Crystal; System; Functional; Remark; Result
AlN(0001), with NH2 on three in four of the top Al atoms and NH3 on the rest; one impact of a neutral 25 eV Ar atom, incident along the normal, aimed at a point 0.1 Å from the highest Al atom, on a line that passes 0.75 Å from H 0.6 Å above the top and 0.90 Å from H 0.5 Å above the top, slab at 0 K, depths below the host's highest atom, negative above it; r2SCAN molecular dynamics; one trajectory, not a mean; "projectile depth at 1.2 fs -3.45 Å; projectile depth at 7.1 fs -2.80 Å; projectile depth at 13 fs -2.16 Å; projectile depth at 20.3 fs -1.47 Å; projectile depth at 32.4 fs -0.86 Å; projectile depth at 56.9 fs -0.47 Å"
monolayer hexagonal BN (h-BN), freestanding; one impact of a neutral 50 eV Ar atom, incident at 75° from the normal, on a line that passes 1.75 Å from N at the top and 1.78 Å from B at the top, slab at 0 K, depths below the host's highest atom, negative above it; r2SCAN molecular dynamics; one trajectory, not a mean; "projectile depth at 26 fs -2.41 Å; projectile depth at 30.2 fs -2.26 Å; projectile depth at 40.4 fs -1.99 Å; projectile depth at 47.3 fs -1.92 Å; projectile depth at 69.3 fs -2.21 Å; projectile depth at 87 fs -2.78 Å"
initially bare TiN(100), after adding 8.4 Cl per nm²; one impact of a neutral 25 eV Ar atom, normal impact, in-plane distance from the aim point 1.36 Å for Cl (height 2.2 Å) and 1.01 Å for N (depth 0.3 Å), sample at 0 K, depths referenced to the topmost host atom, negative outward; r2SCAN molecular dynamics; one trajectory, not a mean; "projectile depth at 41 fs -1.83 Å; projectile depth at 50.6 fs -1.23 Å; projectile depth at 56.1 fs -1.00 Å; projectile depth at 67.5 fs -0.92 Å; projectile depth at 114.2 fs -2.07 Å; projectile depth at 153.5 fs -3.38 Å"
pristine Si0.5Ge0.5(100) in the p(2×2) asymmetric-dimer configuration; one impact of a neutral 50 eV Ar atom, incident along the normal, aimed at a point 0.1 Å from the highest atom, which is Ge, on a line that passes 0.09 Å from Ge at the top and 1.84 Å from Ge 1.7 Å below the top, slab at 0 K, at the moment of the greatest force on the projectile; r2SCAN molecular dynamics; "the slab is thin for this impact; one trajectory, not a mean"; depth of the incident particle beneath the highest host atom (negative when above) -1.19 Å
α-quartz SiO2(0001), 9.7 geminal silanols/nm², after OH → F exchange of 9.7 per nm²; one impact of a neutral 50 eV Ar atom, θi = 0°, b = 1.19 Å from F at +1.3 Å and 1.39 Å from Si at 0 Å relative to the top, T_slab = 0 K, depth positive below the host's top atom and negative above; r2SCAN molecular dynamics; one trajectory, not a mean; "projectile depth at 28.3 fs -0.54 Å; projectile depth at 34.3 fs 0.02 Å; projectile depth at 39 fs 0.32 Å; projectile depth at 81.8 fs 0.31 Å; projectile depth at 204.6 fs 0.63 Å; projectile depth at 322.2 fs -1.48 Å"
β-Si3N4(0001) with 6.0 NH2 and 6.0 NH per nm², after adding 5.3 HCl per nm²; one impact of a neutral 50 eV Ar atom, incident along the normal, aimed at a point 0.1 Å from the highest Si atom, on a line that passes 1.22 Å from H 4.1 Å above the top and 0.33 Å from H 3.1 Å above the top, slab at 0 K, depths below the host's highest atom, negative above it; r2SCAN molecular dynamics; one trajectory, not a mean; "projectile depth at 0.8 fs -6.81 Å; projectile depth at 5 fs -6.16 Å; projectile depth at 9.2 fs -5.51 Å; projectile depth at 13.4 fs -4.87 Å; projectile depth at 17.7 fs -4.26 Å; projectile depth at 18.6 fs -4.15 Å"
initially bare W(110) after adding 14.2 F per nm²; one impact of a neutral 15 eV Ar atom, θ = 0°, impact point 0.1 Å from the topmost atom, F, trajectory 0.08 Å from F sitting 1.6 Å above the top and 1.37 Å from top-level W, T = 0 K, depth measured downward from the host's top atom, negative above it; r2SCAN molecular dynamics; one trajectory, not a mean; "projectile depth at 1.3 fs -4.82 Å; projectile depth at 8.9 fs -4.17 Å; projectile depth at 16.6 fs -3.54 Å; projectile depth at 24.6 fs -2.99 Å; projectile depth at 26.4 fs -2.90 Å; projectile depth at 57.4 fs -2.87 Å"
freely suspended single-layer graphene; one impact of a neutral 50 eV Ar atom, normally incident on a substrate at 0 K, aimed 0.1 Å off the center of the widest hollow among the outermost atoms, along a line 1.32 and 1.36 Å from two top-layer carbon atoms, depths from the outermost substrate atom, negative on the vacuum side; r2SCAN molecular dynamics; one trajectory, not a mean; "projectile depth at 0.8 fs -3.17 Å; projectile depth at 5 fs -2.52 Å; projectile depth at 9.3 fs -1.87 Å; projectile depth at 13.8 fs -1.23 Å; projectile depth at 16 fs -0.98 Å; projectile depth at 21.4 fs -0.49 Å"
reconstructed F-terminated a-Al2O3 surface; one impact of a neutral 25 eV Ar atom, projectile launched perpendicular to the surface, aimed to miss aluminum 1.6 Å deep by 0.41 Å and oxygen 0.8 Å deep by 1.94 Å, 0 K substrate, depths taken from the highest host atom, negative above it; r2SCAN molecular dynamics; "one trajectory, not a mean; a learned potential made the glass"; "projectile depth at 55.7 fs 0.29 Å; projectile depth at 80.2 fs -0.07 Å; projectile depth at 103.1 fs -0.49 Å; projectile depth at 126.6 fs -0.95 Å; projectile depth at 174.5 fs -1.96 Å; projectile depth at 198.5 fs -2.46 Å"
bare MgO(100); one impact of a neutral 35 eV Ar atom, incident along the normal, aimed at a point 0.1 Å from the highest Mg atom, on a line that passes 0.10 Å from Mg at the top and 0.09 Å from O 2.1 Å below the top, slab at 0 K, depths below the host's highest atom, negative above it; r2SCAN molecular dynamics; one trajectory, not a mean; "projectile depth at 1 fs -4.02 Å; projectile depth at 6 fs -3.37 Å; projectile depth at 11 fs -2.72 Å; projectile depth at 16 fs -2.07 Å; projectile depth at 21.3 fs -1.43 Å; projectile depth at 23.7 fs -1.20 Å"
Si(100)-2×1 fully covered by Cl-Si-Si-Cl dimers; one impact of a neutral 25 eV Kr atom, polar angle 0°, aim 0.1 Å from highest Si, trajectory clearing Cl at 1.9 Å above the top by 0.75 Å and Si at the top by 0.10 Å, T_slab = 0 K, depth origin at the host's highest atom, positive downward; r2SCAN molecular dynamics; one trajectory, not a mean; "projectile depth at 56.4 fs -2.46 Å; projectile depth at 73.4 fs -1.91 Å; projectile depth at 122.7 fs -0.72 Å; projectile depth at 248.4 fs -1.14 Å; projectile depth at 371.4 fs -2.86 Å; projectile depth at 449.4 fs -4.09 Å"